We ran ωB97M-V/C-PCM//B3LYP-D4 on the aqueous etch step in which water breaks the Si-O bond of the Al-silicate cluster SiF<sub>3</sub>-OAl(OH)<sub>2</sub>(H<sub>2</sub>O) with the aid of H<sub>3</sub>PO<sub>4</sub> (3 further explicit waters, etchant at 1 mol/L, associative path) (remark: this method missed its lab check; in ωB97M-V/SMD it lies below a neighboring minimum, so is no barrier from that side; includes the metal's uptake of water; the metal may hold too few waters; forms with a further bridge, which can be much lower, were left out) and found that its G(TS3, H transfer) − G(isolated reactants) at 25 °C is -19.4 kJ/mol.